First-principles data

According to DFT-r2SCAN, Ti3Mn2H2 (I4/mmm) has a K_0 of 73 GPa. At the DFT-r2SCAN level, YGa3N4 (I-42m) shows a net magnetization of 0.00 Bohr magnetons per atom. At the DFT-r2SCAN level, YScO2(O2) (P-1) shows a net magnetization of 0.00 Bohr magnetons per atom. According to DFT-HSE06, Mn2PN3 (Cmc21) has a calculated minimum direct band gap of 3.85 eV. At the DFT-PBEsol level, IrCuSi2 (C2/c) shows an average volume per atom of 14.1 Å3/atom. At the DFT-r2SCAN level, Sc2HfO5 (P-1) (spin-restricted) shows an average volume per atom of 12.0 Å3/atom. At the PBEsol+DMFT at 600 K with a fixed double counting, paramagnetic level, Ti7MnAl24 (P4mm) shows a paramagnetic DMFT band gap of 0.0 eV, an instantaneous on-site magnetic moment m_inst (DMFT) of 2.94 μ_B and a DMFT local moment m_loc on long timescales of 2.58 μ_B. According to DFT-r2SCAN, CoMnGaCrN4 (Pc) has an average volume per atom of 11.2 Å3/atom. According to DFT-HSE06, SmFeO3 (R3c) (remark: 4f levels left out) has a calculated electronic band gap of 3.82 eV. As measured, SmFeO3 (Pnma) has an optical gap of 2.06 eV. At the DFT-r2SCAN level, the (100) surface of TeO3 (C2) shows a surface energy γ of 0.43 J/m^2. At the DFT-r2SCAN level, AgGa2ZrO6 (C2/c) shows an average volume per atom of 12.7 Å3/atom. According to DFT-r2SCAN, BiPO4 (P213) has a net magnetization of 0.00 Bohr magnetons per atom.